{"formula": "Cd3Hg2MgTe6", "sg": "P3m1", "xc": "PET-OMAD-S (machine-learned potential)", "formation enthalpy [eV atom⁻¹]": -0.4}
{"formula": "Cu2In2Se5Zn", "sg": "Cm", "xc": "MACE-MPA-0+D3(BJ) (machine-learned potential)", "formation enthalpy [eV atom⁻¹]": -0.5}
{"formula": "AgCuSc2Se4", "sg": "I-42m", "xc": "PET-MAD-S 1.6+D3(BJ) (machine-learned potential)", "formation enthalpy [eV atom⁻¹]": -1.1}
{"formula": "CrH2Ti2", "sg": "I4/mmm", "xc": "OFR2", "formation enthalpy [eV atom⁻¹]": -0.3}